formula, symmetry, theory, remark, excess enthalpy over a mechanical mixture of C2/m SiS and C2/m SiSe [meV atom⁻¹]
Si₄Se₃S, C2, DFT (LDA), doubtful: it relaxed to a cell whose proportions differ from the given one's by over 8%, 1.418
Si₂SeS, C2, DFT (LDA), doubtful: it relaxed to a cell whose proportions differ from the given one's by over 8%, 0.119